At the DFT-PBEsol level, Ag1 Cs2 I7 (I4/mmm) shows a magnetization M of 0.00 μB/atom. At the PET-MAD level, CaTiN2 (P2/c) (temperature: 800) shows a mean α$_{L}$ (300–800 K) from uMLIP molecular dynamics of 13.1 ppm/K and an axial CTE anisotropy α$_{max}$ − α$_{min}$ (300–800 K, universal MLIP MD) of 2.7 ppm/K.